Simulation summary

Within binary-encounter-Bethe (BEB) theory on Hartree-Fock orbitals with an ωB97M-V threshold, gaseous Si(OMe)2(OtBu) (name: (tert-butoxo)dimethoxosilicon) (remark: not checked against measurements) is found to have a total cross section for ionization by electron impact at 8 eV of 0.105 Å², a total cross section for ionization by electron impact at 10 eV of 0.388 Å², a total cross section for ionization by electron impact at 12 eV of 0.640 Å², a total cross section for ionization by electron impact at 15 eV of 2.05 Å², a total cross section for ionization by electron impact at 20 eV of 6.44 Å² and a total cross section for ionization by electron impact at 30 eV of 13.9 Å².
Within r²SCAN, trigonal SiO2 (P3121) (α-quartz phase, tensile loading in the [0001] direction, remaining stresses relaxed to zero) is found to have a transverse strain perpendicular to the loading direction and to [2-1-10] at 42.5% tensile strain of -10.6 % and a transverse strain perpendicular to the loading direction and to [2-1-10] at 45% tensile strain of -11.0 %.